Simulation summary

Fm-3m Al(100) on I-4 ZnAl2Se4(001), fit 2
functional: r²SCAN+rVV10
shortest distance across: 2.55 Å
interface dipole: -1.05 eV

CsS(010)/Si(111) junction
functional: r²SCAN+rVV10
shortest distance across: 2.23 Å

V3Ge(100)/BaZrN2(001) junction
functional: r²SCAN+rVV10
shortest distance across: 1.90 Å
interface dipole: 2.82 eV

NiTiO3(0001)/SiO2(101) [P41212] junction
functional: r²SCAN+rVV10
shortest distance across: 1.62 Å
interface dipole: -2.89 eV

Nb(110)/NaF(100) junction, fit 2
functional: r²SCAN+rVV10
shortest distance across: 2.16 Å
interface dipole: 2.09 eV

Fm-3m Cu(110) on R-3m KBiS2(10-14)
functional: r²SCAN+rVV10
shortest distance across: 2.27 Å
interface dipole: 1.40 eV

F-43m InSb(110) on P43212 Y2Ge2O7(001), fit 3
functional: r²SCAN+rVV10
shortest distance across: 2.25 Å

P63/mmc Ru2B3(10-10) on P63mc AlN(10-10)
functional: r²SCAN+rVV10
shortest distance across: 1.41 Å
interface dipole: 1.27 eV

PdAs2(110)/cubic C(110) junction
functional: r²SCAN+rVV10
shortest distance across: 2.00 Å

Ti2InN(0001)/Ba2MgWO6(110) junction
functional: r²SCAN+rVV10
shortest distance across: 2.04 Å
interface dipole: 2.00 eV

Au(111)/LaNi2(111) junction
functional: r²SCAN+rVV10
shortest distance across: 2.65 Å
contact potential: 1.82 eV

tetragonal BaTiO3(100)/BaAgP(10-10) junction
functional: r²SCAN+rVV10
shortest distance across: 2.16 Å

SrMg2Bi2(0001)/SiO2(101) [P41212] junction
functional: r²SCAN+rVV10
shortest distance across: 1.95 Å
interface dipole: -2.65 eV

Fm-3m Al(110) on I-42d AgInTe2(110)
functional: r²SCAN+rVV10
shortest distance across: 2.68 Å
interface dipole: -0.537 eV

Fm-3m Al(110) on P2/c InTaO4(010), fit 2
functional: r²SCAN+rVV10
shortest distance across: 1.81 Å
interface dipole: 0.751 eV

PdGe(101)/SrCuAs(11-20) junction
functional: r²SCAN+rVV10
shortest distance across: 2.32 Å
interface dipole: 1.35 eV

TiRe(110)/LaSF(001) junction
functional: r²SCAN+rVV10
shortest distance across: 2.37 Å
interface dipole: 0.212 eV

HfTe3(001)/CdCN2(01-12) junction
functional: r²SCAN+rVV10
shortest distance across: 3.31 Å
interface dipole: -0.111 eV

P63/mmc Ti2GaN(0001) on Pnnm OsAs2(001), fit 2
functional: r²SCAN+rVV10
shortest distance across: 2.45 Å
interface dipole: -0.0924 eV

Fm-3m TiN(100) on P6222 CrSi2(10-10)
functional: r²SCAN+rVV10
shortest distance across: 1.90 Å

AlB2(10-11)/Y3Al5O12(110) junction
functional: r²SCAN+rVV10
shortest distance across: 1.53 Å

Al(100)/KBr(100) junction
functional: r²SCAN+rVV10
shortest distance across: 3.16 Å
interface dipole: 0.720 eV

CoPt(100)/cubic C(100) junction
functional: r²SCAN+rVV10
shortest distance across: 2.05 Å
interface dipole: -0.676 eV

Ti2AlN(0001)/BaSiO3(001) junction
functional: r²SCAN+rVV10
shortest distance across: 2.06 Å
interface dipole: 3.79 eV